LuHBrI (P3m1); optPBE-vdW (remark: doubtful: it includes the strain energy of another functional's geometry); energy of formation: -1.50 eV/atom
Cd3HgZn3S7 (R3m); r2SCAN; volume: 22.9 Å³/atom
ordered Ga0.8Al0.2P (I-4m2), P = 6 GPa; mBJ; median energy of the optical transitions: 5.511 eV
YZrSbO6 (P312); PBEsol+SOC; mean electron mass: 0.50 m_e